With DFT (r2SCAN), we obtain for the (100) surface of In5PAs4 (I-4m2) (6.5 Å film) an ionisation energy of 5.17 eV. With DFT (PBEsol), we obtain for the (11-20) surface of Ga2PSb (R3m) (8.1 Å film) an ionisation energy of 4.80 eV. With DFT (PBEsol), we obtain for the (010) surface of M'-YTaO4 (P2/c) (16.3 Å film) an ionisation energy of 7.63 eV. With PBE+D3(BJ), we obtain for an isolated sheet of In2AlGa3Se4S2 (remark: doubtful) an ionisation energy of 5.74 eV. Calculations on a sheet of Sb2S3 (under -0.5% of biaxial strain in its plane) with DFT (LDA) yield an ionisation energy of 6.00 eV. With DFT (LDA), we obtain for a (100) slab of potassium tetrafluorogallate (KGaF4) (I-4m2, No. 119) (11.2 Å thick layer) an ionisation energy of 8.95 eV. With PW91, we obtain for a (11-20) slab of B3As2Sb (P3m1, No. 156) (3.5 Å thick layer) an ionisation energy of 5.25 eV. With r²SCAN+D3(BJ), we obtain for an isolated sheet of ordered HfS0.5Se1.5 (Pm, No. 6) (layer count 1) an ionisation energy of 6.02 eV.